First-principles data

Compound	Symmetry	System	Functional	Remark	Result
monoclinic Zn₂WO₄	C2/c	(010)-oriented surface	r²SCAN	-	surface energy γ 0.29 J/m^2
tetragonal TiCuAl₂	P4/mmm	-	r²SCAN	-	bulk modulus K 127 GPa
tetragonal Ca₃Ta₂O₈	I4₁/a	-	HSE06	-	net spin moment 0.00 μ_B/atom
tetragonal MgSb₂	I4₁22	-	r²SCAN's bands fitted to HSE06's (with spin-orbit coupling)	-	electronic band gap used (HSE06 hybrid functional, spin-orbit effects included) 1.34 eV
trigonal CaMg₂Sb₂	P3̄m1	-	PBEsol, with HSE06's band energies	-	ρ_acoustic/ρ_total for holes, to the nearest 5% 0.00 %; hole transport lifetime τtr 38 fs; hole mobility μh along the tetragonal, trigonal or hexagonal c axis 340 cm²/Vs; μh (best axis, full matrix elements) 340 cm²/Vs; absolute value of the Seebeck coefficient S at p = 10¹⁸ cm⁻³ (p-type, same model) 330 μV/K; hole density-of-states effective mass (HSE06 bands) 0.32 m0
NaIrIn5	P4/mmm	(113) surface	r²SCAN	-	surface energy γ 0.69 J/m^2
Nd2O2(CO3)	Cmcm	-	HSE06	4f levels left out	computed Eg^dir 5.57 eV; computed band gap including spin-orbit coupling 5.56 eV
tetragonal Nb₅W₄	I4/mmm	-	r²SCAN	-	E_f -0.04 eV per atom
Ba3ZnO4	Cmc21	-	G₀W₀@r²SCAN (with r²SCAN's spin-orbit coupling added)	-	computed smallest direct gap from G0W0 with spin-orbit coupling 4.56 eV; smallest vertical gap minus band gap by single-shot GW including spin-orbit effects 0.00 eV
rhombohedral BiAlO₃	-	-	PBEsol, with the gap widened to HSE06's	-	electronic part of the relative permittivity after widening the bandgap to that of HSE06 5.1; static dielectric constant ε0 with a scissor correction to the HSE06 gap 32.0
tetragonal Pd₄Cu	I4/m	-	r²SCAN	-	net spin moment 0.24 μ_B/atom
hexagonal Ca₃(BO₃)P	P6₃/mmc	temperature: 600, carriers: electrons, doping: 19	r²SCAN's bands with HSE06's correction to the gap (with spin-orbit coupling)	-	computed band gap including spin-orbit coupling 3.29 eV